Within DFT-LDA, sulphur dioxide [#1] is found to have a calculated smallest direct gap of 2.377 eV. scheelite strontium tungstate was studied in mBJ, where its calculated smallest direct gap equals 5.524 eV. AuS2Cl [C2221] was studied in DFT-LDA (remark: doubtful: it relaxed to a cell whose proportions differ from the given one's by over 8%), where its calculated smallest direct gap equals 0.635 eV. carbon ditelluride [#60] (-2.4% biaxial strain in the (001) plane) was studied in HSE06+D3, where its calculated smallest direct gap equals 1.403 eV and its hole mass (harmonic mean over directions) equals 0.427 m_e.